| Crystal | Space group | Case | Functional | Remark | Result |
|---|---|---|---|---|---|
| CuInPI | I212121, orthorhombic | -1.5% (100) biaxial strain | PBEsol | - | calculated VBM–CBM gap 0.1 eV |
| TaMoO4 | P21/c, monoclinic | - | MACE-MPA-0 (machine-learned potential) | without LO-TO splitting | highest Γ-point phonon frequency 753 cm-1 |
| Al2NP | R3m, rhombohedral | - | PET-OMat-S+D3(BJ) (machine-learned potential) | - | enthalpy of formation -0.7 eV atom⁻¹ |
| WAsI | P-6m2, hexagonal | - | rev-vdW-DF2 | - | volume per atom 22 Å³/atom |
| HgZnBiCl | P3m1, trigonal | - | LDA | - | electronic density of states near the Fermi level (within about 0.2 eV) 0.217 states/eV per atom; Fermi velocity averaged over the Fermi surface 4.965 10⁵ m/s |
| ordered In0.5Ga0.5Se | P63mc, hexagonal | -1.5% biaxial strain parallel to (0001), zero out-of-plane strain | PBE+D3(BJ) | - | frequency of the lowest Γ-point optical mode (negative values denote imaginary frequencies) 19.47 cm-1 |
| CsRbAg2F6 | P4/mmm, tetragonal | P4/mmm site ordering, fraction of unlike pairs = 33% | PBEsol | doubtful: the cells may differ in a second way, such as a distortion that only some of them made, so their differences needn't come from the stated change | electronic density of states near the Fermi level (within about 0.4 eV) 0.273 states/eV per atom; relative energy E_rel (reference: I422 ordering) -0.467 meV/atom |
| HfSi2O6 | C2, monoclinic | - | PBEsol | - | hole conductivity effective mass (directional harmonic mean) 3.709 m₀ |